Calculated properties

HSE06 predicts that YPtZnAl2 in I4mm, No. 107 has a lowest optical phonon frequency at Γ (imaginary shown as negative) of 83.75 1/cm.

r²SCAN+SOC predicts that Sr2AuIn3 in Cm, No. 8 has a cell volume per atom of 28.0 A^3/atom.

PET-MAD-S 1.6 (machine-learned potential) gives InGa5As3Sb3 in P3m1 (+1.6% biaxial strain in the (0001) plane) (remark: without LO-TO splitting) a highest optical phonon frequency at Γ of 258 1/cm.

SevenNet-l3i5 (machine-learned potential) predicts that ZrCdGa2 in P4/mmm, No. 123 has a lowest optical phonon frequency at Γ (imaginary shown as negative) of 91.77 1/cm.

PBEsol gives CsRbSn2O3 in R-3m, No. 166 (under biaxial strain of -1.6% in the (10-10) plane) an E(ε) − E(0) of 2.212 meV per atom and a ⟨σ∥⟩ (tension positive) of -0.928 GPa.

PET-OMAD-S (machine-learned potential) gives Y3AlN in Pm-3m, No. 221 an isotropic shear modulus μ (Hill approximation) of 68.57 GPa, a Young's modulus (Voigt–Reuss–Hill average) of 163.4 GPa, an elastic constant C11 of 178.7 GPa, an elastic constant C12 of 43.19 GPa, an elastic constant C44 of 69.12 GPa and a highest phonon frequency at q = 0 for the cell used in the calculation of 418.9 1/cm.

PBEsol predicts that Ca2SSe in R-3m, No. 166 (under biaxial strain of +0.75% in the (0001) plane) has a static refractive index n(0) averaged over directions of 2.350 and a birefringence Δn (ne − no) of -0.009.

HSE06 predicts that Ba2Au4ZnGaIn2 in C222 has a calculated band gap of 0.00 eV.